## the reaction CHC(O)CC(O)O* → CC(O)CC(O)O* + H* on Ir(100)
r2SCAN+rVV10//rev-vdW-DF2 results
remark: not checked against measurements
reaction energy at infinite separation of the adsorbed species: 0.14 eV